With HSE06, we obtain for InGa₃Sb₄ (P4̄3m) (remark: doubtful: it includes the strain energy of another functional's geometry) an energy of mixing from InSb and GaSb in the F-43m structure of 14.44 meV/atom. Calculations on CuAu-ordered InGaSb₂ with HSE06+D3(BJ) (remark: doubtful: it includes the strain energy of another functional's geometry) yield an energy of mixing from InSb and GaSb in the F-43m structure of 16.69 meV/atom.